Al1 Bi2 O6 Sc1 in R3, No. 146 was studied in r2SCAN, where its calculated density equals 7.83 g/cc, its decomposition energy (negative if stable) equals 48 meV per atom and its cohesive energy of the solid equals 5.32 eV per atom.